Simulation summary

formula & space group & system & theory & remark & result \\
\hline
tetragonal perovskite barium titanium oxide & - & +2.4% strain along [001], no Poisson relaxation & PBE & - & energy relative to the unstrained cell 1.452 meV/atom; uniaxial stress, positive in tension 1.685 GPa \\
Cd$_7$ZnSe$_8$ & P3m1 & strained +2.4% in shear between [11-20] and [0001] & Stillinger-Weber (force field) & - & energy relative to the unstrained cell 1.319 meV/atom; shear stress 0.650 GPa \\
Hf$_3$NbO$_8$ & Pmm2 & -1.5% strain applied along the [001] axis & PBE & - & energy relative to the unstrained cell 2.244 meV/atom; uniaxial stress, positive in tension -3.953 GPa \\
MnFe$_2$Pt$_4$Ni$_5$ & P4mm & +3% strain along [001], no Poisson relaxation & PBEsol & doubtful & energy relative to the unstrained cell 9.770 meV/atom \\
In$_6$As$_5$N & P31m & (0001)-plane biaxial strain: -2.4% & LDA & - & energy relative to the unstrained cell 12.79 meV/atom; mean in-plane stress, positive in tension -3.542 GPa \\
SnO & Pmn21 & -0.5% uniaxial strain along [001] & PET-OMat-S+D3(BJ) (machine-learned potential) & - & energy relative to the unstrained cell 0.049 meV/atom; uniaxial stress, positive in tension -0.117 GPa \\
SnGeO$_4$ & P2$_1$/c & +1% biaxial strain in (001), no Poisson relaxation & vdW-DF2 & - & energy relative to the unstrained cell 2.136 meV/atom; mean in-plane stress, positive in tension 2.837 GPa \\
Li$_2$TaNbO$_6$ & R3 & (10-10)-plane biaxial strain: +2.25% & PBEsol & - & energy relative to the unstrained cell 4.270 meV/atom; mean in-plane stress, positive in tension 2.924 GPa \\
MgCd2Zn3O6 & Cm & +1.5% uniaxial strain along [001] & PBEsol & - & energy relative to the unstrained cell 0.725 meV/atom; uniaxial stress, positive in tension 1.232 GPa \\
Sr$_2$RuNbO$_6$ & I4/m & (001)-plane biaxial strain: +2.25% & MACE-MPA-0 (machine-learned potential) & - & energy relative to the unstrained cell 8.638 meV/atom; mean in-plane stress, positive in tension 4.631 GPa \\
In$_2$Ga$_2$SSe$_3$ & P3m1 & (0001)-plane biaxial strain: -2% & MACE-MPA-0+D3(BJ) (machine-learned potential) & - & energy relative to the unstrained cell 6.834 meV/atom; mean in-plane stress, positive in tension -2.109 GPa \\
AgAl & P-6m2 & (0001)-plane biaxial strain: -2% & EAM (force field) & doubtful: it relaxed to a cell whose proportions differ from the given one's by over 8% & energy relative to the unstrained cell 9.724 meV/atom; mean in-plane stress, positive in tension -4.858 GPa \\
trigonal selenium & - & -1.5% strain applied along the [11-20] axis & LDA & doubtful: it relaxed to a cell whose proportions differ from the given one's by over 8% & energy relative to the unstrained cell 0.653 meV/atom; uniaxial stress, positive in tension -0.598 GPa \\
silicon dioxide & C222$_1$ & (001)-plane biaxial strain: -2% & non-SCC DFTB (tight binding) & - & energy relative to the unstrained cell 2.479 meV/atom; mean in-plane stress, positive in tension -1.434 GPa \\
aluminum orthophosphate & I-4 & +2% biaxial strain in (001), no Poisson relaxation & PBEsol & - & energy relative to the unstrained cell 1.490 meV/atom; mean in-plane stress, positive in tension 0.747 GPa \\
β-triniobium octabromide & - & (0001)-plane biaxial strain: +1% & LDA & - & energy relative to the unstrained cell 1.794 meV/atom; mean in-plane stress, positive in tension 1.277 GPa \\
Co3O4 & Fd-3m & +2.4% biaxial strain in the (111) plane & PET-OMat-S (machine-learned potential) & - & energy relative to the unstrained cell 11.90 meV/atom; mean in-plane stress, positive in tension 8.028 GPa \\
ScGaB$_2$N$_4$ & Amm2 & -0.5% strain applied along the [010] axis & AM05 & - & energy relative to the unstrained cell 0.282 meV/atom; uniaxial stress, positive in tension -1.824 GPa \\
Cd$_2$TeSe & P-4m2 & (001)-plane biaxial strain: -1.5% & PBEsol+D3(BJ) & - & energy relative to the unstrained cell 1.780 meV/atom; mean in-plane stress, positive in tension -0.596 GPa \\
W$_4$Se$_7$Te & P3m1 & +2% biaxial strain in (0001), no Poisson relaxation & PET-OMAD-S+D3(BJ) (machine-learned potential) & - & energy relative to the unstrained cell 11.67 meV/atom; mean in-plane stress, positive in tension 4.681 GPa \\
In$_8$Te$_3$Se$_3$S$_2$ & P3m1 & -1.2% strain applied along the [1-100] axis & PET-OMat-S+D3(BJ) (machine-learned potential) & - & energy relative to the unstrained cell 0.661 meV/atom; uniaxial stress, positive in tension -0.575 GPa \\
Al$_2$Ga$_4$P$_3$As$_3$ & P1 & -1% strain applied along the [010] axis & GFN1-xTB (tight binding) & - & energy relative to the unstrained cell 0.551 meV/atom; uniaxial stress, positive in tension -0.826 GPa \\
AlGa$_3$Sb$_4$ & P-43m & +1.2% strain applied along the [111] axis & PBE & - & energy relative to the unstrained cell 1.008 meV/atom; uniaxial stress, positive in tension 0.954 GPa \\
SnF2 & P41212 & +2% biaxial strain in the (110) plane & PBEsol0 & doubtful: it includes the strain energy of another functional's geometry & energy relative to the unstrained cell 5.003 meV/atom \\
GdCu$_5$ & P6/mmm & -1% strain applied along the [11-20] axis & SevenNet-0 (machine-learned potential) & - & energy relative to the unstrained cell 0.436 meV/atom; uniaxial stress, positive in tension -0.928 GPa \\
GeSi$_2$ & I-4m2 & +2% strain applied along the [001] axis & Tersoff (force field) & - & energy relative to the unstrained cell 2.645 meV/atom; uniaxial stress, positive in tension 2.053 GPa \\
Sn2GeTe3 & P-3m1 & +2.4% uniaxial strain along [1-100], other dimensions held & PBEsol & - & energy relative to the unstrained cell 3.912 meV/atom; uniaxial stress, positive in tension 1.803 GPa \\
Zn$_5$S$_3$Se$_2$ & R3m & -2% strain applied along the [1-100] axis & PET-MAD-S 1.6 (machine-learned potential) & - & energy relative to the unstrained cell 2.320 meV/atom; uniaxial stress, positive in tension -1.766 GPa \\
Mg$_4$SeTe$_3$ & Cm & (001)-plane biaxial strain: -1.5% & PET-OMAD-S (machine-learned potential) & - & energy relative to the unstrained cell 2.060 meV/atom; mean in-plane stress, positive in tension -0.723 GPa \\
rhombohedral BFO & R3c & +1.5% biaxial strain in (0001), no Poisson relaxation & MACE-MPA-0 (machine-learned potential) & - & energy relative to the unstrained cell 5.610 meV/atom; mean in-plane stress, positive in tension 4.399 GPa \\
SnPtS$_4$ & P-3m1 & (0001)-plane biaxial strain: +1% & PET-OMAD-S+D3(BJ) (machine-learned potential) & doubtful: it relaxed to a cell whose proportions differ from the given one's by over 8% & energy relative to the unstrained cell 1.658 meV/atom; mean in-plane stress, positive in tension 1.466 GPa \\
SnZnS$_2$ & R3m & +2.4% biaxial strain in (0001), no Poisson relaxation & rev-vdW-DF2 & - & energy relative to the unstrained cell 8.816 meV/atom \\